DFT results

RbLaIn2Cl6 (space group R3) | GGA-PBEsol | average volume per atom: 35.1 A^3/atom
wurtzite GaAs (space group P63mc), -1.5% biaxial strain in the (11-20) plane, other dimensions held | GGA-PBEsol | theoretical minimum direct band gap: 0.586 eV; vs measured: unstrained GaAs (zincblende, F-43m): band gap = 1.43 eV